B diffusion toward the bulk at the W(100) surface, boron coverage 1.2 nm⁻², from the most favorable site on the surface to the most favorable one at most 2.15 Å beneath it; r2SCAN+rVV10 + harmonic transition-state theory on rescaled rev-vdW-DF2 geometries and vibrations (remark: not checked against measurements; the saddle leads to a state with a displaced host atom); log10 of the rate constant in s⁻¹ (200 °C): -14.0; log10 of the rate constant in s⁻¹ (300 °C): -9.2; log10 of the rate constant in s⁻¹ (400 °C): -5.8
amorphous gallium zinc oxide with an atomic Ga:Zn ratio of 1:2, Zn atom (bonded to 4 O; 3.78 Å from the defect) at an O vacancy (charge +2; the missing O was bonded to 2 Ga and 1 Zn; nearest metals Zn at 2.8 Å, Ga at 2.9 Å, Ga at 3.0 Å, Zn at 3.0 Å and Ga at 3.3 Å); LAK on r2SCAN geometries (remark: such values missed their lab check; a learned potential made the glass; includes a lasting rearrangement of the glass); quadrupole coupling C_Q of ⁶⁷Zn: 27.1 MHz